Calculated properties

With r2SCAN+D3(BJ), we obtain for a neutral V_Rh center in rhombohedral La2Rh3Ge (No. 166) (24-site supercell, all Δμ = 0 relative to the elemental phases) a formation enthalpy of 2.06 eV.
With r²SCAN, we obtain for a neutral V_In center in monoclinic Sc3In2AlN6 (No. 10) (24-site supercell, all Δμ = 0 relative to the elemental phases) a formation enthalpy of 4.64 eV.
Calculations on a neutral V_Au center (site 3 of 3) in tetragonal Ba2Au4Ga3Sn (No. 115) (30-site supercell, all Δμ = 0 relative to the elemental phases) with r²SCAN yield a formation enthalpy of 1.66 eV.
With PET-MAD-S 1.6 (machine-learned potential), we obtain for a neutral In_i center in monoclinic ordered In0.5Ga1.5Se2Te (No. 8) (30-site supercell, all Δμ = 0 relative to the elemental phases) a formation enthalpy of 1.23 eV.
Calculations on a neutral V_Rh center in orthorhombic IrRh2CoO8 (No. 65) (24-site supercell, all Δμ = 0 relative to the elemental phases) with PBEsol yield a formation enthalpy of 4.41 eV.
With HSE06, we obtain for a neutral Li_i center in monoclinic Pb4Sn3S5Se2 (No. 8) (42-site supercell, all Δμ = 0 relative to the elemental phases) (remark: doubtful: it includes the strain energy of another functional's geometry) a formation enthalpy of -0.52 eV.
Calculations on a neutral V_Ba center in tetragonal ordered BaIn0.5Ga3.5 (No. 115) (30-site supercell, all Δμ = 0 relative to the elemental phases) with BLYP (remark: doubtful: it includes the strain energy of another functional's geometry) yield a formation enthalpy of 2.04 eV.
Calculations on a neutral vanadium antisite on the Se site (site 2 of 3) in monoclinic Mo3VS5Se3 (No. 6) (24-site supercell, all Δμ = 0 relative to the elemental phases) with rVV10 yield a formation enthalpy of 2.47 eV.